compound; space group; case; functional; lattice constant a [Å]; lattice constant c [Å]; density [g/cm³]; mean distance to the nearest neighbour [Å]
Cd4S2SeTe; P3m1, trigonal; P3m1 order with 20% unlike pairs; PBEsol; 4.267; 14.00; 5.417; 2.577